Simulation summary

- cubic Fe1 N1 Ni3 (Pm-3m, no. 221): r²SCAN current polarization (j_↑ − j_↓)/(j_↑ + j_↓) 6 %, lowest Drude plasma frequency in any crystal direction 3.56 eV, max. eigenvalue of the ω$_p$ tensor 3.56 eV, resistivity–mean free path product 10.4 10⁻¹⁶ Ω m², product of bulk resistivity and mean free path along the most favourable axis 10.4 10⁻¹⁶ Ω m², ρ$_{0λ}$ along the worst transport axis 10.4 10⁻¹⁶ Ω m²